DFT results

Within vdW-DF2, Mg$_{2}$GaSbN$_{4}$ (Pm) (remark: doubtful: it includes the strain energy of another functional's geometry) is found to have an energy relative to the ordered Pmn21 structure of 61.74 meV/atom.
HfTa4MoSi4 (P4/m) was studied in MACE-MPA-0 (machine-learned potential), where its ΔE$_{f}$ equals -0.6 eV per atom.
BaPb$_{2}$Te$_{3}$ (P$\bar{3}$m1) (+1% biaxial strain in the (0001) plane, other dimensions held) was studied in r2SCAN meta-GGA, where its calculated minimum vertical band gap equals 1.601 eV.
Within DFT (PBEsol), PdCu6Al7 (P2/m) is found to have a softest optical mode frequency at q = 0 (negative if unstable) of 55.64 cm⁻¹.
RbScI$_{4}$O$_{12}$ (C2) was studied in SOGGA, where its reciprocal of the direction-averaged inverse hole effective mass equals 3.414 mₑ.
hafnium trisulfide (P2$_{1}$/m) (-3% uniaxial strain along [100]) was studied in r2SCAN+D3(BJ), where its reciprocal of the direction-averaged inverse hole effective mass equals 0.715 mₑ, its E$_{strained}$ − E$_{unstrained}$ equals 7.557 meV/atom and its uniaxial stress (+ tensile, − compressive) equals -4.080 GPa.
Within PET-OMat-S (machine-learned potential), Ta2Co3Cu (R-3m) (remark: without LO-TO splitting) is found to have an ω$_{max}$(Γ) of 381 cm⁻¹.
Within HSE06 hybrid DFT, MnFe$_{5}$GeGa (Amm2) (+1.5% uniaxial strain along [010]) (remark: doubtful) is found to have an E$_{strained}$ − E$_{unstrained}$ of 2.003 meV/atom and a uniaxial stress (+ tensile, − compressive) of 2.905 GPa.
Within DFT (PBEsol), Cu3VSe2Te2 (R3m) is found to have a ΔE$_{f}$ of -0.3 eV per atom.
Within DFT (PBEsol), CuGe$_{2}$As$_{3}$ (Cc) (at 1.5 GPa) is found to have an average volume per atom of 22 Å³ per atom.
NbPdAg (I4mm) was studied in rSCAN, where its ⟨v$_{F}$⟩ equals 1.980 10⁵ m/s.
Within AM05, Ru$_{6}$CoSi$_{7}$ (P4/mmm) is found to have an electronic density of states near the Fermi level (within about 0.4 eV) of 0.250 states/eV per atom.